Calculated properties

amorphous InGaZnO4 of low density (5.53 g/cm³), O atom (bonded to 1 In and 2 Ga; 2.72 Å from the defect) at an O vacancy holding one H (charge -1; as H on metal; the missing O was bonded to 2 In and 1 Ga; nearest metals Ga at 2.0 Å, In at 2.6 Å, In at 2.9 Å, Ga at 2.9 Å and Zn at 3.3 Å) | r2SCAN (remark: such values missed their lab check; a learned potential made the glass; metals trap two of the electrons, and in HSE06 such forms are almost never as stable as charge +1) | ¹⁷O quadrupole coupling C_Q (eQV_zz/h): 5.28 MHz | EFG asymmetry parameter η: 0.18